Simulation summary

## the gas-phase reaction Cr(OAc)3 → Cr(OAc)2 + OAc
a collision-limit estimate on r2SCAN-D4//PBE0-D3(BJ) results
remark: not checked against measurements
log10 k_∞ (s⁻¹), upper bound, 200 °C: -19.5
log10 k_∞ (s⁻¹), upper bound, 300 °C: -12.6
log10 k_∞ (s⁻¹), upper bound, 400 °C: -7.8